Computed values

Crystal & Space group & Case & Method & Result \\
\hline
gamma titanium monoaluminide & - & substitutional germanium impurity at the aluminum site, substitution level 1/16 & r2SCAN & average DOS within approximately ±0.4 eV of the Fermi level 0.783 states/eV per atom \\
L10 CoPt & P4/mmm & Si substituting for Co, 1 in 16 & r2SCAN & average DOS within approximately ±0.4 eV of the Fermi level 0.752 states/eV per atom; spin polarisation near the Fermi level -62.34 %; maximum local spin moment 2.232 Bohr magnetons \\
WAlO4 & Cmmm & - & PBEsol & average DOS within approximately ±0.4 eV of the Fermi level 0.197 states/eV per atom \\
Mn$_3$Sn & P6$_3$/mmc, hexagonal & substitutional lutetium impurity at the tin site, substitution level 1/6 & PBEsol & average DOS within approximately ±0.4 eV of the Fermi level 1.191 states/eV per atom; spin polarisation near the Fermi level 30.72 %; total magnetization of the cell 30.18 Bohr magnetons; maximum local spin moment 1.832 Bohr magnetons \\
ZrIr$_5$P & P4/mmm, tetragonal & - & PBEsol & average DOS within approximately ±0.4 eV of the Fermi level 0.588 states/eV per atom \\
UPt5 & F-43m & - & rVV10 & average DOS within approximately ±0.4 eV of the Fermi level 1.481 states/eV per atom; spin polarisation near the Fermi level 57.33 %; maximum local spin moment 1.014 Bohr magnetons \\
Rh$_6$SnPb & Cmmm, orthorhombic & - & HSE12 & average DOS within approximately ±0.4 eV of the Fermi level 0.648 states/eV per atom \\
NbWS$_3$Se & Pm, monoclinic & neutral missing tungsten atom, supercell of 36 atoms & rVV10 & average DOS within approximately ±0.4 eV of the Fermi level 0.547 states/eV per atom \\
TaW$_2$S$_4$Se$_2$ & Cm, monoclinic & - & rev-vdW-DF2 & average DOS within approximately ±0.4 eV of the Fermi level 0.324 states/eV per atom \\
CaNbSi$_2$O$_7$ & C2, monoclinic & neutral hydrogen in an interstitial position, supercell of 33 atoms & r2SCAN & average DOS within approximately ±0.4 eV of the Fermi level 0.426 states/eV per atom \\
Pt5Se6Te4 & P-3m1 & Ga substituting for Pt (next to 3 Se and 3 Te), 1 in 20 & vdW-DF2 & average DOS within approximately ±0.4 eV of the Fermi level 0.322 states/eV per atom \\
Sc5Sb4Bi & Immm & neutral Sc vacancy (site 2 of 3), 30-atom cell & r2SCAN & average DOS within approximately ±0.4 eV of the Fermi level 0.292 states/eV per atom \\
Sr2MgGa3Al4 & C222 & - & PBEsol & average DOS within approximately ±0.4 eV of the Fermi level 0.285 states/eV per atom \\
Hf$_2$NbCN$_2$ & I4mm, tetragonal & substitutional zirconium impurity at the hafnium site (next to 4 C and 2 N), substitution level 1/10 & optB88-vdW & average DOS within approximately ±0.4 eV of the Fermi level 0.317 states/eV per atom \\
ZrNbB$_2$ & C2, monoclinic & substitutional nitrogen impurity at the boron site (9-fold site), substitution level 1/14 & r2SCAN+SOC & average DOS within approximately ±0.4 eV of the Fermi level 0.316 states/eV per atom \\
ScZr$_2$Fe & Pnma, orthorhombic & - & AM05 & average DOS within approximately ±0.4 eV of the Fermi level 1.128 states/eV per atom \\
KEuSiS$_4$ & P2$_1$/m, monoclinic & - & PBEsol & average DOS within approximately ±0.4 eV of the Fermi level 1.195 states/eV per atom; spin polarisation near the Fermi level 88.55 %; maximum local spin moment 6.471 Bohr magnetons \\
TiCoPtGa & R3m & Al substituting for Ga, 1 in 8 & r2SCAN & average DOS within approximately ±0.4 eV of the Fermi level 0.227 states/eV per atom; total magnetization of the cell 0.004 Bohr magnetons; maximum local spin moment 1.696 Bohr magnetons \\
Nb3Te4 & P63/m & Sc substituting for Nb, 8.33% Sc & HSE12 & average DOS within approximately ±0.4 eV of the Fermi level 0.183 states/eV per atom \\
Hf$_3$PtCu$_2$Zn$_3$ & P$\bar{6}$2m, hexagonal & substitutional cadmium impurity at the zinc site, dopant: Cd, 16.7% & r2SCAN & average DOS within approximately ±0.4 eV of the Fermi level 0.624 states/eV per atom \\
LiSr$_3$Ru$_2$O$_9$ & P$\bar{3}$, trigonal & substitutional tungsten impurity at the strontium site (site 1 of 2), substitution level 1/9 & HSEsol & average DOS within approximately ±0.4 eV of the Fermi level 0.241 states/eV per atom \\
RhPt3 & I4/mmm & Fe substituting for Rh, 1 in 8 & r2SCAN+rVV10 & average DOS within approximately ±0.4 eV of the Fermi level 1.254 states/eV per atom; spin polarisation near the Fermi level 0.47 %; total magnetization of the cell 16.78 Bohr magnetons; maximum local spin moment 3.537 Bohr magnetons \\
YTaN$_2$ & P6$_3$/mmc, hexagonal & - & PBEsol & average DOS within approximately ±0.4 eV of the Fermi level 0.055 states/eV per atom \\
HfNb5C3N3 & P3m1 & Pb substituting for Hf, 1 in 4 & r2SCAN & average DOS within approximately ±0.4 eV of the Fermi level 0.319 states/eV per atom \\